| formula | symmetry | case | method | computed energy band gap [eV] |
|---|---|---|---|---|
| CdI2-type NiO₂ | - | - | r2SCAN | 1.0 |
| Ti₂Cr intermetallic | No. 139 | (001) plane strained biaxially by +1.5% | r2SCAN | 0.0 |